DFT results

With DFT-r2SCAN, we obtain for a (100) slab of C15 Laves phase V2Ta (2 V termination above Ta) a vacuum work function of 3.5 eV.
Calculations on a (10-11) slab of rhombohedral Al4Hf2C5 (R-3m) (C termination above Hf) with DFT-r2SCAN yield a vacuum work function of 4.3 eV.
Calculations on a (100) slab of orthorhombic Ru2Si3 (Si termination above Si and Ru) with DFT-r2SCAN yield a vacuum work function of 4.9 eV.
Calculations on the (001) surface of LaRu2P2 (I4/mmm) (ending in half a plane of La over P) with DFT-r2SCAN yield a vacuum work function of 2.0 eV.
With DFT-r2SCAN, we obtain for a (101) slab of orthorhombic Ni2YSi (Pnma) (Y termination above Y and Si) a vacuum work function of 2.9 eV.
Calculations on a (100) slab of monoclinic Re2ScO6 (P2_1/c) (O termination above Re) with DFT-r2SCAN yield a vacuum work function of 4.1 eV.
With DFT-r2SCAN, we obtain for a (111) slab of cubic CoMgLa4 (F-43m) (3 La termination above Mg, 3 La and 3 Co) a vacuum work function of 2.8 eV.
Calculations on a (011) slab of orthorhombic Nb4TaC5 (Immm) (Nb termination above C, Nb, C, Nb, C and Nb) with DFT-r2SCAN yield a vacuum work function of 3.5 eV.
Calculations on a (01-12) slab of rhombohedral SnCdAsP (R3m) (Cd termination above Sn) with r2SCAN+rVV10 yield a vacuum work function of 4.8 eV.
Calculations on a (0001) slab of rhombohedral Ti8C5 (R-3m) (half a layer of C termination above 4 Ti) with DFT-r2SCAN yield a vacuum work function of 4.8 eV.
With DFT-r2SCAN, we obtain for a (111) slab of Heusler SnTiFe2 (Fm-3m) (Ti termination above Fe) a vacuum work function of 3.5 eV.
With DFT-r2SCAN, we obtain for the (10-11) surface of hexagonal ZrP (P63/mmc) (ending in P over Zr and P) a vacuum work function of 4.1 eV.
Calculations on a (001) slab of tetragonal Ni3Ge (I4/mmm) (NiGe termination above 2 Ni) with DFT-r2SCAN yield a vacuum work function of 4.6 eV.
With r2SCAN+rVV10, we obtain for a (130) slab of orthorhombic BiBa6Se4 (Cmcm) (half a layer of BaBi termination above Ba) a vacuum work function of 2.3 eV.
Calculations on a (10-10) slab of hexagonal InPdLa (P-62m) (La termination above Pd) with DFT-r2SCAN yield a vacuum work function of 2.8 eV.
Calculations on a (01-12) slab of rhombohedral AlRu3Sc4 (R-3m) (RuAl termination above 2 Sc) with DFT-r2SCAN yield a vacuum work function of 4.0 eV.